Calculated properties

| formula | system | functional | remark | result |
|---|---|---|---|---|
| one P atom on defective freestanding ML 1H-WS2 (single S vacancy in the top plane) | landing geometry for approach from above | rev-vdW-DF2 on r²SCAN+rVV10 geometries | - | net spin moment 1 μ_B |
| F_i near the a-HfO2/a-InGaZn4O7 interface | 4.6 Å inside a-HfO2 from interface 1, Hf coordination number 2 (q = +1) and 3 (q = -1) | DFT-HSE06 | one site in one model; its depth differs with its charge | net spin magnetic moment in charge state +1 0.00 μ_B; d(F–Hf), shortest bond of the F atom, q = +1 2.125 angstrom; net atomic charge on the F atom from IAO population analysis, charge state +1 -0.49 e |
| a regular Si atom (as a self-trapping site) near the interface of SiO2 on Si(001) | 4.0 Å into the amorphous SiO2 from interface 2, at a site bonded to 4 O | DFT-HSE06 | one site in one model | net spin magnetic moment in charge state 0 0.00 μ_B |
| interstitial In near the interface of amorphous Al2O3 on amorphous InGa3Zn2O8 | 1.0 Å into the amorphous Al2O3 from interface 1, bonded to 4 O at charge +3 | DFT-HSE06 | one site in one model; the defect moves or rebonds away from this site | net spin magnetic moment in charge state +3 0.00 μ_B; d(In–O), shortest bond of the In atom, q = +3 2.032 angstrom; net atomic charge on the In atom from IAO population analysis, charge state +3 1.34 e |
| F_S point defect in unsupported puckered 2D SnS | - | DFT-HSE06 | such sites, shapes and spins missed their lab check | net spin magnetic moment (q = -1) 0.0 μ_B; d(F–Sn) to the nearest neighbour at q = -1 2.16 angstrom; QB(F) at q = -1 -0.84 e; net spin magnetic moment (q = -2) 1 μ_B; d(F–Sn) to the nearest neighbour at q = -2 2.25 angstrom; F atom height h relative to the outer atomic plane of the sheet at charge -2 0.12 angstrom |
| near-interface Ga vacancy, HfO2 on (0001) GaN | d = 3.5 Å from interface 1 into GaN, (0001) Ga-face of GaN abutting HfO2, NN: 4 N | DFT-HSE06 | one site in one model | net spin magnetic moment in charge state +1 0.00 μ_B; nearest N–N spacing across the vacancy for q = +1 1.24 angstrom; largest Hirshfeld atomic magnetic moment, on N, in charge state +1 -0.12 μ_B |
| interstitial germanium near the interface of a HfO2/SiO2 stack on Si0.75Ge0.25(001) strained to the Si lattice | 1.4 Å into the amorphous SiO2 from interface 4, the lower (001) face of Si0.75Ge0.25 against SiO2, bonded to 3 O at charge +2, bonded to 1 H + 1 O + 2 Si at charge 0 | DFT-HSE06 | one site in one model; its depth differs with its charge | net spin magnetic moment in charge state +1 1 μ_B; d(Ge–Si), shortest bond of the Ge atom, q = +1 2.640 angstrom; net atomic charge on the Ge atom from IAO population analysis, charge state +1 0.16 e; largest Hirshfeld atomic magnetic moment, on Ge, in charge state +1 0.46 μ_B |
| Ga vacancy holding 3 added H near the Al2SiO5-on-GaN(0001) interface | 3.5 Å deep in GaN, interface 1, Ga-face (0001) GaN/Al2SiO5 | DFT-HSE06 | one site in one model | net spin magnetic moment in charge state 0 0.00 μ_B |